Formula; Symmetry; Method; Minimum optical phonon frequency ω_min at the Γ point (imaginary modes negative) [cm^-1]
NaHClBr; #8; PET-OMAD-S (machine-learned potential); 70.80